## diamond cubic Si in Fd-3m, Au on Si's site next to interstitial F, charge +1, Cs but nearly C3v symmetry, local vibrational mode: the only one found about its light atoms, mainly a stretch of Si-F
DFT-r2SCAN results
remark: further local modes may be missing
harmonic vibrational frequency: 815 1/cm
vibrational wavenumber in the harmonic approximation using a cell with 64 sites and a single k point: 814 1/cm
harmonic LVM frequency ω with one ³⁰Si instead of ²⁸Si at a distance of 1.62 Å from the defect F atom: 805 1/cm